Relaxed structures from a DFT study of a free-standing 1.09 nm thick (112) film of NbP (I41md); 10 atomic layers, unlike faces with the top one Nb-terminated, with 3.4 Cl atoms/nm² adsorbed in an ordered layer on the top face

They can include metastable forms, forms that only their symmetry keeps from distorting, and reference structures, such as a clean host or a free molecule. Many lattices were held, and may come from another functional.

A film (1 Cl, 10 Nb and 10 P atoms), relaxed in PBEsol:
21
Lattice="4.7377 0 0 0 6.2069 0 0 0 24.1" pbc="T T F"
P 2.473 2.757 7.508
P 1.193 5.866 7.508
Nb 3.594 0.558 7.988
Nb 0.073 3.66 7.985
P 0.037 1.889 9.712
P 3.629 4.99 9.71
Nb 2.418 2.777 10.051
Nb 1.249 5.877 10.052
P 2.431 0.99 11.881
P 1.233 4.093 11.89
Nb 0.053 1.873 12.238
Nb 3.611 4.978 12.232
P 0.061 0.083 14.023
P 3.588 3.197 14.018
Nb 2.419 0.977 14.412
Nb 1.232 4.066 14.439
P 2.444 5.426 16.22
P 1.243 2.267 16.319
Nb 0.082 0.041 16.478
Nb 3.617 3.235 16.454
Cl 4.687 4.549 18.335

A film (1 Cl, 10 Nb and 10 P atoms), relaxed in r2SCAN:
21
Lattice="4.7377 0 0 0 6.2069 0 0 0 24.1" pbc="T T F"
P 2.54 2.729 7.442
P 1.221 5.828 7.442
Nb 3.637 0.526 7.939
Nb 0.122 3.629 7.941
P 0.082 1.854 9.681
P 3.678 4.96 9.683
Nb 2.463 2.745 10.018
Nb 1.296 5.852 10.017
P 2.473 0.959 11.885
P 1.287 4.061 11.878
Nb 0.093 1.847 12.23
Nb 3.666 4.95 12.235
P 0.116 0.069 14.047
P 3.654 3.162 14.049
Nb 1.299 4.062 14.434
Nb 2.471 0.943 14.46
P 1.277 2.309 16.258
P 2.459 5.35 16.383
Nb 0.088 0.118 16.5
Nb 3.634 3.126 16.524
Cl 3.81 1.449 18.448

A film (1 Cl, 10 Nb and 10 P atoms, net moment 0.9 μB), relaxed in r2SCAN:
21
Lattice="4.7377 0 0 0 6.2069 0 0 0 24.1" pbc="T T F"
P 2.54 2.727 7.441
P 1.22 5.827 7.44
Nb 3.637 0.524 7.938
Nb 0.122 3.627 7.942
P 0.081 1.853 9.683
P 3.678 4.959 9.684
Nb 2.463 2.745 10.017
Nb 1.296 5.85 10.017
P 2.471 0.958 11.885
P 1.288 4.06 11.878
Nb 0.093 1.846 12.231
Nb 3.666 4.949 12.234
P 0.113 0.065 14.047
P 3.654 3.161 14.053
Nb 1.302 4.058 14.433
Nb 2.47 0.939 14.456
P 1.283 2.306 16.261
P 2.453 5.356 16.38
Nb 0.085 0.11 16.502
Nb 3.642 3.147 16.528
Cl 3.809 1.461 18.442
